DFT results

1. H-transfer step from adsorbed CH$_{3}$NCH to the Mo(321) surface, CH$_{3}$NCH* → CH$_{3}$NC* + H*: harmonic transition-state theory on optB88-vdW//rev-vdW-DF2 (remark: the same calculation in rev-vdW-DF2 missed its lab check on barriers) log10 of the forward rate constant in s⁻¹ (200 °C) 8.7, log10 of the forward rate constant in s⁻¹ (300 °C) 9.5, log10 of the forward rate constant in s⁻¹ (400 °C) 10.1, log10 of the backward rate constant in s⁻¹ (300 °C, per site at unit coverages) 4.4
2. CH$_{3}$C(C)CHC(C)C* dissociation into CH$_{3}$C(C)CHCC* and C* on Ru(0001): harmonic transition-state theory on r2SCAN+rVV10//rev-vdW-DF2 (remark: the same calculation in rev-vdW-DF2 missed its lab check on barriers) log10 of the forward rate constant in s⁻¹ (200 °C) 3.9, log10 of the forward rate constant in s⁻¹ (300 °C) 5.6, log10 of the forward rate constant in s⁻¹ (400 °C) 6.8, log10 of the backward rate constant in s⁻¹ (300 °C, per site at unit coverages) 1.4